First-principles data

product complex of the gas-phase reaction RuCp2 + SiCl(OSiH3)3 → RuCpCl + Si(OSiH3)3(cyclo[CHCHCHCHCH]), singlet; second reactant: a molecular model of a chloride; surface modeled: silica
functional: ωB97X-D3(BJ)
bond order (Mayer) of the longer extra ruthenium–hydrogen bond joining the two reactants: 0.39
Hirshfeld group charge Q of the atoms originating from the first reactant: 0.25 e